Computed values

| formula | space group | theory | B_0 [GPa] |
|---|---|---|---|
| Sn3Ti2O10 | Cmmm, no. 65 | MACE-MPA-0 (machine-learned potential) | 179 |